Calculated properties

| formula | symmetry | case | theory | remark | result |
|---|---|---|---|---|---|
| aqueous HF$_2$⁻ etching of the Si–O bond of Si(OH)$_3$-OC(O)CH$_3$ (cluster model of deposited SiO$_2$) | - | associative pathway, 3 additional explicit waters, etchant concentration 1 mol/L | LC-ωPBE-D3(BJ)/SMD//B3LYP-D4 | this method missed its lab check; the change with temperature is unreliable | per-bond log10 TST rate (rate in s⁻¹) for 1 M etchant at T = 80 °C 6.0 |
| monoclinic ZrO2 | P21/c | Os on Zr's site, charge +2, spin 1, about C1 symmetry, nucleus: O with 1 Os at 2.01 Å and 3 Zr at 2.21 to 2.35 Å, 2.01 Å from the atom with the most spin | r²SCAN on HSE06 geometries | - | oxygen-17 quadrupole coupling constant (QCC) -5.67 MHz; atomic spin population (Voronoi partitioning) 0.078 electrons |
| dinickel silicide | Pnma, No. 62 | Ti interstitial (Ti$_{\mathrm{i}}$) | r²SCAN | not checked against measurements; it pushes an atom of Ni off its site | solution energy of Ti relative to bulk Ti 2.88 eV |
| hafnium zirconate | Pc, No. 7 | H-W pair (H$_{\mathrm{i}}$–W$_{\mathrm{Hf}}$), net spin moment: 2 μB for charge +1, 1 μB for charge 0, metastable defect configuration for charge 0 | DD-r²SCAN + one-dimensional multiphonon theory with HSE06 coupling | a lower electronic state was found; from an extrapolated curve; near or past the s-wave limit, so it only shows fast capture; such values missed their lab check badly, and real capture can be far faster | electron capture cross-section σ$_n$ at 300 K via direct multiphonon emission, defect charge q = +1 before capture 1.8e-13 cm² |
| gaseous Mn(allyl)2 | - | name: bis(allyl)manganese | G0W0@ωB97X-D3(BJ)//ωB97X-D3(BJ) | not checked against measurements; a ground state's spin is unsure | ionization energy of occupied level 19, counted from the highest, degenerate levels grouped 14.3 eV; ionization energy of occupied level 20, counted from the highest, degenerate levels grouped 14.7 eV; ionization energy of occupied level 21, counted from the highest, degenerate levels grouped 15.9 eV; ionization energy of occupied level 22, counted from the highest, degenerate levels grouped 16.1 eV; ionization energy of occupied level 23, counted from the highest, degenerate levels grouped 16.3 eV; ionization energy of occupied level 24, counted from the highest, degenerate levels grouped 18.4 eV |
| 5.9 HF nm⁻² on initially bare Si(111) with the (2×2) adatom–rest-atom reconstruction | - | simulation cell with a 1.53 nm² cross-section parallel to the surface | r²SCAN+rVV10 | a rebuilt layer, which a real surface needn't reach | mean Bader charge per added hydrogen atom bonded to 1 Si -0.64 e; mean length of the H-Si bonds formed by added H with Si coordination number 1 1.492 Å |
| adsorbed Si$_2$H$_6$ on the mixed Co/Si-terminated (100) surface of CoSi with an ethylcyclopentadienyl (EtCp) precoverage of 1.9 per nm² | - | 1.56 nm² of surface per periodic cell | rev-vdW-DF2 | it may split as it lands | q$_{ads}$ (Bader) -0.15 e; work function shift upon adsorption 0.22 eV; highest harmonic wavenumber of the adsorbate 2083 1/cm |
| aqueous cleavage of the Si-F bond of Si(OH)3-F by water (helped by F⁻) | - | associative pathway, 3 additional explicit waters, etchant concentration 1 mol/L | DLPNO-CCSD(T)/CBS//B3LYP-D4 plus ωB97M-V/SMD solvation | this method missed its lab check | Gibbs free energy of the product complex relative to the separated reactants at 25 °C 13.6 kJ/mol |
| free-standing rutile (P42/mnm) TiO$_2$(110) slab with 6 cation layers | - | p(2×1), clean surfaces, 2 substitutional Al at Ti sites with 1 O vacancy per 38 Å² cell, dopants in the surface cation layer | one-shot HSE06 on r²SCAN+rVV10 orbitals and geometries | the same calculation in r2SCAN+rVV10 missed its lab check | ΔE$_{seg}$ vs. mid-slab site (< 0 if segregation is favored) -0.077 eV per Al |
| hydroxylated α-Al$_2$O$_3$(0001) (15.3 bridging OH/nm²) | - | N atom (in C4H13AlNO; bonded to 3 C and Al) of the adsorbed product of the step O-AlH2(NEtMe2)* + H2O → O-AlH(OH)(NEtMe2)* + H2 (earlier: AlH3(NEtMe2) binds at O-H and loses H as H2), at a coverage of 0.73/nm² | PBEsol ΔSCF on r²SCAN+rVV10 geometries | its lab check passed, but had no case like this; the product may have lower forms | N 1s binding energy (referenced to the vacuum level of the adsorbate-free surface, calibrated to one measured line) 404.29 eV |
| amorphous In-Zn mixed oxide with a molar In-to-Zn ratio of 2:1 | - | O atom (bonded to 3 In; 2.76 Å from the defect) at interstitial H (charge -1; as H on metal; nearest metals Zn at 1.7 Å, In at 2.1 Å, In at 3.0 Å, Zn at 3.3 Å and In at 3.9 Å) | r²SCAN | such values missed their lab check; a learned potential made the glass; usually not the lowest form at this charge | oxygen-17 quadrupolar coupling C_Q 5.15 MHz; η$_Q$ 0.61 |
| tetragonal strontium titanium trioxide | - | Ti-site Os (Os$_{\mathrm{Ti}}$), charge 0, spin 1, about C1 symmetry, nucleus: Ti with 6 O at 1.89 to 2.02 Å, 3.94 Å from the atom with the most spin | PBEsol on HSE06 geometries | some of the distortion may be the host's own | atomic spin population (Voronoi partitioning) 0.034 electrons |
| initially bare hexagonal La$_2$O$_3$(0001) after adsorption of 3.3 HCl per nm² | - | simulation cell with a 1.20 nm² cross-section parallel to the surface | r²SCAN+rVV10 | a rebuilt layer, which a real surface needn't reach; from a provisional projection | bond-averaged Cl-La ICOHP for added Cl atoms with La coordination number 3 -2.21 eV; ICOBI-derived mean bond order of Cl–La bonds formed by added Cl having 3 La in the first coordination shell 0.34 |
| vacant N site near the boundary between non-crystalline Al$_2$O$_3$ and non-crystalline Si$_3$N$_4$ | - | z = 3.1 Å into a-Si$_3$N$_4$ (z = 0 at interface 2), bonding neighbors: 3 Si | r²SCAN | one site in one model; shallow levels aren't counted | stable defect charge at E$_F$ − E$_V$ = 0, with E$_V$ that of a-Si$_3$N$_4$ 1 e; stable charge q with the Fermi energy at the amorphous Si$_3$N$_4$ conduction-band edge -1 e |
| amorphous In-Ga mixed oxide with a molar In-to-Ga ratio of 3:1 | - | O atom (bonded to 4 In; 3.62 Å from the defect) at interstitial H (charge -1; as a hydroxyl; nearest metals In at 2.6 Å, In at 2.6 Å, In at 2.7 Å, In at 2.7 Å and In at 3.1 Å) | HSE06 on r²SCAN geometries | such values missed their lab check; a learned potential made the glass; metals trap two of the electrons, and in HSE06 such forms are almost never as stable as charge +1; includes a lasting rearrangement of the glass | oxygen-17 quadrupolar coupling C_Q 2.09 MHz |
| V_O–S complex near the a-HfO$_2$/a-In$_2$O$_3$ interface | - | distance from interface 1 into the amorphous HfO$_2$: 0.0 Å | HSE06 | one site in one model | M$_{tot}$ (spin) for charge state +2 0.00 Bohr magnetons; nearest-neighbour distance of the S atom (S–O), q = +2 1.673 Å; partial charge of the sulfur atom from intrinsic atomic orbitals, charge state +2 0.19 e |